| formula | case | theory | remark | surface reaction energy ΔE, each adsorbate in its own cell [eV] |
|---|---|---|---|---|
| the reaction Cu(cod)* → Cu* + cod* on Al-terminated θ-CuAl2(001) | cod: 1,5-cyclooctadiene | RPBE//rev-vdW-DF2 | this method puts whole depositions too far uphill; the surface itself rearranges | -0.15 |
| dissociation of adsorbed CH3CH(CH3)CH2CH(CH3)CH3 into adsorbed CH3CH(CH3)CH2C(CH3)CH3 and H on Ru(10-15) | - | optB88-vdW//rev-vdW-DF2 | not checked against measurements | -0.07 |